{"formula": "Cl substituting for Ni at the (111) twin boundary in MnP-type NiSi", "case": "substituting for Ni 1.1 Å from the boundary plane, one solute atom per 1.14 nm²", "xc": "DFT (r2SCAN)", "remark": "not checked against measurements", "segregation energy from a substitutional site in bulk NiSi (negative if bound) [eV]": -1.75}